At the MS-B86bl level, monoclinic SnPb2F8 (C2/m) shows a hole effective mass (harmonic mean over directions) of 1.889 m_e. At the rVV10 level, trigonal Zr3S4Te2 (P3m1) (ε_biax = -1% in the (0001) plane) shows a volume per atom of 25.4 Å³/atom. According to HISS, tetragonal Ga2ZnMgSr (I-4m2) (ε_biax = -0.75% in the (110) plane) has a volume per atom of 22.1 Å³/atom. According to r2SCAN+D3(BJ)-ATM, rhombohedral Ga4B3As7 (R3m) has a volume per atom of 18.6 Å³/atom.